DFT (r2SCAN) run on low-density amorphous InGaZnO4 (5.53 g/cm³), O atom (bonded to 1 Ga and 2 Zn; 3.20 Å from the defect) at an O vacancy (charge 0; the missing O was bonded to 2 Ga and 2 Zn; nearest metals Ga at 1.2 Å, Zn at 1.8 Å, Zn at 1.9 Å, Ga at 2.6 Å and Ga at 2.9 Å) (remark: not checked against measurements; a learned potential made the glass; with the core hole its sign may differ) finished: initial-state O 1s binding-energy shift (relative to its element's mean in the defect-free film) = -0.48 eV, initial-state O 1s binding-energy shift (relative to the same atom without the defect) = 0.08 eV